Calculated properties

Compound & Case & Theory & Remark & Initial-state O 1s core-level binding energy shift relative to the O average in the defect-free film [eV] \\
\hline
a-InGaZnO$_4$ model prepared by cooling at 270 K/ps & O atom (neighbours Ga at 1.90 Å (which has 5 O), Zn at 1.98 Å (4 O), Zn at 2.05 Å (4 O), In at 2.19 Å (5 O)), defect-free quenched configuration #1 & r²SCAN & not checked against measurements; a learned potential made the glass & 0.05 \\